Computed values

Within r2SCAN meta-GGA, a Na2BeSiSe4(101) slab in I-4 (remark: perhaps lowered by a distortion) is found to have a surface energy of 0.34 J/m².
Within r2SCAN meta-GGA, a Ti10Ge3Si3(10-12) slab in P-62m is found to have a surface energy of 2.04 J/m².
Within r2SCAN meta-GGA, a WRu2Os(110) slab in Cmcm is found to have a surface energy of 2.95 J/m².
Within r2SCAN+rVV10, a Ga5AlSb5As(11-21) slab in P3m1 (remark: may be polar) is found to have a surface energy of 0.81 J/m².